compound & case & method & remark & (+2/+1) charge transition level above the VBM of GaAs [eV] & E$_{C}$ − E$_{t}$ (+2/+1, GaAs) [eV] & Fermi level above the amorphous HfO$_{2}$ VBM at which charge states +2 and +1 have equal formation energy [eV] & E$_{CBM}$(a-HfO$_{2}$) − ε(+2/+1) [eV] & (0/-1) charge transition level above the VBM of GaAs [eV] & E$_{C}$ − E$_{t}$ (0/-1, GaAs) [eV] \\
\hline
an O vacancy near the interface of HfO2 on GaAs(110) & 0.0 Å into the GaAs from interface 1, the upper (110) face of GaAs against HfO2, at a site bonded to 1 Ga + 1 Hf & HSE & one site in one model; a metastable level; this method missed its lab check & 0.04 & 1.21 & 3.53 & 2.02 & 1.24 & 0.01 \\